Computed values

formula  space group  system  functional  surface formation energy [J/m2]
In4 Sb3 Se1  I-42m, no. 121  (102) surface plane  r²SCAN+rVV10  0.4
Se1 Te3  C2/m, no. 12  (110) surface plane  r²SCAN+rVV10  0.2
C2H6N4S2 (dithiobiurea)  C2/c, no. 15  (111) surface plane  r²SCAN+rVV10  0.2
Ba1 O3 Zn2  Cmcm, no. 63  (010) surface plane  r2SCAN  0.8
Nb4 O13 Tl4  F-43m, no. 216  (110) surface plane  r²SCAN+rVV10  0.9
Mo1 Nb1  Pm-3m, no. 221  (211) surface plane  r2SCAN  3.0
ordered ZnTe0.25Se0.75  P-43m, no. 215  (100) surface plane  r²SCAN+rVV10  0.7
Ag2 F4 Ni1  Pbam, no. 55  (111) surface plane  r2SCAN  0.6
B2 Pd5  C2/c, no. 15  (311) surface plane  RPBE  1.2
Lu2 O7 Zr2  C2/m, no. 12  (132) surface plane  r2SCAN  1.2
La4 Sb1 Te7  P-4m2, no. 115  (001) surface plane  r2SCAN  0.4
Fe1 Si1 V2  Ama2, no. 40  (013) surface plane  r2SCAN  2.6